First-principles data

[CCSD(T)//ωB97X-D3(BJ)] gas-phase ion-pair formation e⁻ + Ir(CO)(CNMe) → Ir(CNMe)⁻ + CO⁺ + e⁻, CNMe: methyl isocyanide (remark: not checked against measurements; includes a large, rough spin-orbit shift): thermochemical threshold energy at 0 K = 15.09 eV
[HSE06 on r2SCAN geometries] amorphous InGaZnO₄ with a low mass density of 5.24 g cm⁻³, O atom (bonded to 2 In, 1 Ga and 1 Zn; 3.73 Å from the defect) at an O vacancy holding two H (charge +2; as one H on metal and a hydroxyl; the missing O was bonded to 2 Ga and 2 Zn; nearest metals Ga at 1.8 Å, Ga at 1.9 Å, Zn at 2.6 Å, Zn at 3.4 Å and Zn at 3.6 Å) (remark: such values missed their lab check; a learned potential made the glass; includes a lasting rearrangement of the glass): quadrupole coupling C_Q of ¹⁷O = -2.11 MHz
[r2SCAN ΔSCF on r2SCAN+rVV10 geometries] hydroxylated monoclinic HfO2(-111), with 2.3 terminal OH and 2.3 bridging OH per nm², O atom (in ClHHfO; bonded to H and Hf, and to Hf of the surface) of the adsorbed product of the step (O)2HfCl2* + H2O → (O)2HfCl(OH)* + HCl (earlier: HfCl4 binds at O-H and loses Cl as HCl, then the grafted group loses Cl as HCl to another O-H), coverage 0.76 per nm² (remark: not checked against measurements; the product may have lower forms): core-level O 1s binding-energy shift (relative to O bonded to 2 H in gaseous H2O) = -2.48 eV, initial-state part of the O 1s shift (relative to O bonded to 2 H in gaseous H2O) = 0.82 eV, final-state (screening) part of the O 1s shift (relative to O bonded to 2 H in gaseous H2O) = -3.30 eV
[r2SCAN+rVV10] GaN:Sc (41.7 cat%), layered hexagonal structure with the layers fixed flat, clamped to the wurtzite phase's (0001) plane at 0% biaxial strain, one quasi-random Ga28Sc20N48 cell: volume per cation site = 22.97 Å³, c/a ratio = 1.433, mean in-plane stress (positive if tensile) = -20.2 GPa
[HSE06 on r2SCAN+rVV10 geometries] (101̄0) 180° domain wall in wurtzite Al₀.₉₁₇Gd₀.₀₈₃N, the zigzag inversion boundary IDB*, one random arrangement of 216 sites (remark: not checked against measurements): wall energy = 178 mJ/m², mean barrier for the wall to move one step, held flat = 536 mJ/m²
[rev-vdW-DF2//r2SCAN+rVV10] clean (110) facet of Mo, reaction [C6H12BO2]* + MoCl5 → Cl* + [C6H12BO2]MoCl4* at a full inhibitor layer of pinacolborane (bound by HBpin → BC6H12O2* + ½ H2; 2.6 per nm²), 1.54 nm² cell (remark: not checked against measurements; from a constrained structure, not a true saddle): transition-state energy (relative to the separated reactants) = 1.92 eV
[harmonic transition-state theory on RPBE//rev-vdW-DF2] reaction SiBr* → Br* + Si* on Mo/Si-terminated tetragonal MoSi2(110): log10 of the forward rate constant in s⁻¹ (200 °C) = 11.8, log10 of the forward rate constant in s⁻¹ (300 °C) = 11.9, log10 of the forward rate constant in s⁻¹ (400 °C) = 12.0, log10 of the backward rate constant in s⁻¹ (300 °C, per site at unit coverages) = 8.2
[PBEsol + Boltzmann transport with a constant mean free path] LiZnGe (P-6m2), r2SCAN structure (remark: the same calculation in r2SCAN missed its lab check; so anisotropic that a polycrystal's value can lie far from the mean): apparent carrier density from the size of the mean Hall coefficient at 295 K = 0.743 ×10²² cm⁻³, Hall mobility at 295 K per nm of mean free path = 3.37 cm²/(V s)
[a collision-limit estimate on ωB97M-V//PBE0-D3(BJ)] gas-phase reaction AuMe3(py) → AuMe3 + pyridine, py: pyridine (remark: not checked against measurements): log10 of an upper bound on the high-pressure rate constant in s⁻¹ (200 °C) = 5.7, log10 of an upper bound on the high-pressure rate constant in s⁻¹ (300 °C) = 8.0, log10 of an upper bound on the high-pressure rate constant in s⁻¹ (400 °C) = 9.7
[ωB97M-V//r2SCAN+rVV10] Mo(C₆H₆)₂ on the (101) face of low-cristobalite SiO₂ bearing 4.9 single silanol groups per nm², coverage 0.61 per nm², intact (remark: the same calculation in r2SCAN+rVV10 missed its lab check): adsorption energy (negative if bound) = -0.91 eV
[DFT-r2SCAN] NiSi (Pnma, No. 62), suspended (010)-oriented film, 0.67 nm in thickness,, 4 atomic layers, 300 K, current along [100] (remark: not checked against measurements): ballistic conductance per width = 5.88 G₀/nm, ballistic conductance per cross-sectional area = 0.682 ×10¹⁵ S/m², ratio to the bulk's ballistic conductance per area = 1.05, ratio to the bulk's conductivity (at the same constant relaxation time) = 0.670
[DFT-r2SCAN] Al₃Sc (Pm3̄m, No. 221), freestanding [100]-oriented nanowire, 0.65 nm in diameter,, 8 atoms per repeat, as Al6Sc2 (remark: this method missed its lab check on elements' work functions): work function = 3.74 eV
[DFT-r2SCAN] Ge diffusion in bulk fcc Cu (remark: this method missed its lab check): migration barrier of the pair of substitutional Ge and a vacancy on Cu sites = 0.80 eV
[LAK on r2SCAN geometries] amorphous indium gallium zinc oxide with an atomic ratio of In:Ga:Zn = 4:2:3, O atom (bonded to 2 In and 2 Zn; 3.74 Å from the defect) at an O vacancy holding two H (charge +2; as one H on metal and a hydroxyl; the missing O was bonded to 2 In and 2 Ga; nearest metals Ga at 1.8 Å, Ga at 2.2 Å, In at 2.4 Å, In at 2.5 Å and Zn at 3.5 Å) (remark: such values missed their lab check; a learned potential made the glass): quadrupole coupling C_Q of ¹⁷O = 2.92 MHz
[rev-vdW-DF2] the reaction Ir(acac)3* → Ir(CH3C(O)CC(CH3)O)(acac)2* + H* on Ir(111) precovered with 1.2 acac per nm², 1.61 nm² cell, acac: acetylacetonate (remark: this method missed its lab check on clean surfaces' barriers; any barrier to entering the layer is left out): energy of the transition state relative to the gas-phase reactant = -1.38 eV
[transition-state theory on r2SCAN+rVV10] OH-terminated α-Al₂O₃(0001) with a bridging-OH coverage of 15.3 per nm², reaction (O)2AlMe* + H2O → (O)2Al(OH)* + CH4 (co-reactant's ligand exchange; following O-H* + AlMe3 → O-AlMe2* + CH4 and then O-H* + O-AlMe2* → (O)2AlMe* + CH4; the grafted Al is bonded to one Al, two O and one OH of the surface), 1.37 nm² cell (remark: this method missed its lab check on barriers; a higher saddle may lie on the way): log10 of the rate of crossing the barrier in s⁻¹ (from the gas at 1 Torr, per free site, 100 °C) = -4.9, log10 of the rate of crossing the barrier in s⁻¹ (from the gas at 1 Torr, per free site, 200 °C) = -3.5, log10 of the rate of crossing the barrier in s⁻¹ (from the gas at 1 Torr, per free site, 300 °C) = -2.6, log10 of the rate of crossing the barrier in s⁻¹ (from the gas at 1 Torr, per free site, 400 °C) = -2.0, log10 of the rate constant of crossing the barrier in s⁻¹ (from the adsorbed state, 100 °C) = -3.1, log10 of the rate constant of crossing the barrier in s⁻¹ (from the adsorbed state, 200 °C) = 0.0
[binary-encounter-Bethe (BEB) theory on Hartree-Fock orbitals with an ωB97M-V threshold] gaseous CpH, name: cyclopentadiene (remark: not checked against measurements): electron energy at the peak of the ionization cross section = 74 eV
[DFT-HSE06] AlN, Zn interstitial migration, path: the lowest for long-range travel within one plane, charge 0 (remark: a rival form or path lies close; not checked against measurements): lowest principal value of the saddle's elastic dipole less the ground state's orientation average (positive if it expands the crystal) = -1.3 eV, middle principal value of the saddle's elastic dipole less the ground state's orientation average (positive if it expands the crystal) = 1.7 eV, highest principal value of the saddle's elastic dipole less the ground state's orientation average (positive if it expands the crystal) = 5.1 eV
[detailed balance with unit sticking on optB88-vdW//rev-vdW-DF2] SiCl₃I surface species on a NiSi₂(111) slab with silicon termination (remark: the same calculation in rev-vdW-DF2 missed its lab check on binding energies): log10 of the desorption rate constant in s⁻¹ (200 °C) = 10.8, log10 of the desorption rate constant in s⁻¹ (300 °C) = 11.7, log10 of the desorption rate constant in s⁻¹ (400 °C) = 12.4
[HSE06-D3(BJ)//r2SCAN+rVV10 with a ωB97M-V cluster correction] Si0.5Ge0.5(100)-(2×1), with one H on each dimer atom, etch step H(g) → H (on the site's neighbour Si), with none of the surface's bonds parted (the first reaction of H• near the Si-Si back bond of (*Si)2SiH2; once the site has reacted with 1 H2), at a site with one Si that starts bonded to Si at 2.35, Si at 2.36, Si at 2.39 and Ge at 2.41 Å, 1.22 nm² cell (remark: not checked against measurements; one random arrangement of the alloy): reaction energy (from the separated reactants to the product) = -0.59 eV
[LC-ωPBE-D3(BJ)/SMD//B3LYP-D4] aqueous Si–C bond cleavage in the low-k SiCOH model cluster Si(OH)₃–CH₃ by H2O with the assistance of ethylenediamine, 3 further explicit waters, etchant at 1 mol/L, associative path (remark: this method missed its lab check): Gibbs energy of the reactant complex relative to the separated reactants (25 °C) = 9.6 kJ/mol, Gibbs energy of the first transition state relative to the separated reactants (Si-O forms and H transfer, 25 °C) = 62.2 kJ/mol, Gibbs energy of the intermediate relative to the separated reactants (adduct, 25 °C) = 56.5 kJ/mol, Gibbs energy of the second transition state relative to the separated reactants (Si-C breaks and H transfer, 25 °C) = 165.8 kJ/mol, Gibbs energy of the product complex relative to the separated reactants (25 °C) = -86.8 kJ/mol
[DFT-r2SCAN] polar orthorhombic (Pca21) HfO2 with In on 12.5% of the cation sites and Ta on 12.5% of the cation sites, stress-free, one quasi-random Hf24In4Ta4O64 cell, uniform polarization reversal with oxygen crossing the cation planes, through Pbcm (remark: the same calculation in r2SCAN+rVV10 missed its lab check; real films switch at far lower fields): intrinsic coercive field from the path's steepest slope (forward) = 19.8 MV/cm, intrinsic coercive field from the path's steepest slope (backward) = 17.9 MV/cm
[PBEsol + Landauer transport] (101) symmetric tilt grain boundary about the [010] axis in θ-CuAl₂, with Ru replacing Cu, 4.34 solute atoms per nm² (remark: the same calculation in r2SCAN missed its lab check on pure metals' clean boundaries; a lower structure of the clean boundary exists; may not be converged): specific resistance added to the clean boundary's = 0.704 fΩ m², specific resistance = 1.34 fΩ m², mean electron reflection probability = 57.5 %, Landauer conductance per area = 0.4290 ×10¹⁵ S/m²
[ωB97X-D3(BJ)] the transition state of the gas-phase reaction MoOF4 + SiH(OSiH3)3 → Mo(Si(OSiH3)3)(OH)F4, singlet path; second reactant: a molecular model of a hydride; surface modeled: silica: magnitude of the imaginary frequency = 1450 cm-1, Mo-H distance (additional bond between the two reactants) = 1.85 Å, Mo-H Mayer bond order (additional bond between the two reactants) = 0.26, total Hirshfeld charge on the first reactant's atoms = -0.14 e